First-principles data

Calculations on chlorotrimethylsilane adsorbed on bare Mo(110) (1.12 nm² cell, gas at 10 Pa) with transition-state theory on optB88-vdW//r²SCAN+rVV10 (remark: not checked against measurements) yield a log10 of the equilibrium site occupancy (fraction of sites) by the intact molecule at 250 °C, neglecting reactions of -4.9.